Hf2RhNi (space group P4/mmm) by vdW-DF-cx (remark: doubtful) => mean Fermi velocity 4.048 10⁵ m/s
φ-In₂Ag (space group I4/mcm, tetragonal), -3% equibiaxial strain in (001), other strain components zero by r²SCAN (remark: doubtful: the k-mesh, or the interpolation on it, may be too coarse) => shortest distance from Ag to its first shell of neighbours 2.868 Å, longest distance from Ag to its first shell of neighbours 2.891 Å
ordered Sn₁.₅Si₁.₅Pb (space group P3m1, trigonal) by PET-MAD-S 1.6+D3(BJ) (machine-learned potential) => volume 30 Å³/atom
AgBaO₄ (space group P1̄, triclinic) by GGA-PBEsol (remark: doubtful: it relaxed to a cell whose proportions differ from the given one's by over 8%) => volume 16 Å³/atom
RhTa₅ (space group C2/m, monoclinic) by r²SCAN+rVV10 => volume 17 Å³/atom
MoNb₂O₈ (space group P1, triclinic) by EV93 => mean electron effective mass 1.15 m_e
Bi₃Zn₃MgCs (space group Pmm2, orthorhombic) by HSE06 => volume 31 Å³/atom
MgCd2HgSe4 (space group Pmm2) by GGA-PBEsol => elastic Debye temperature 179.1 K
Na2LiH2At (space group I4/mmm) by r²SCAN => volume 19 Å³/atom
Sr2CrSbO6 (space group C2/m) by GGA-PBEsol => formation energy -2.3 eV/atom
ScYGe₂O₇ (space group C2, monoclinic) by optB88-vdW => mean electron effective mass 0.48 m_e
InIrZrMg (space group F4̄3m, cubic) by MS2 => hole mass (harmonic mean over directions) 0.561 m_e
GeSiC (space group Cm, monoclinic) by r²SCAN => volume 14 Å³/atom
SiSeO (space group I2₁2₁2₁, orthorhombic) by GGA-PBEsol (remark: doubtful: the cell and its end members may not have kept one structure) => energy of mixing from SiO2 and SiSe2 in the I-42d structure 144.9 meV/atom
Nb₂BP (space group P6₃/mmc, hexagonal) by WC => density of states within about 0.2 eV of the Fermi level 0.290 states/eV per atom
Ni₂PtW (space group I4̄m2, tetragonal) by r²SCAN => resistivity times mean free path, ρλ (in the basal plane) 8.932 10⁻¹⁶ Ω m², resistivity times mean free path, ρλ (along c) 29.16 10⁻¹⁶ Ω m²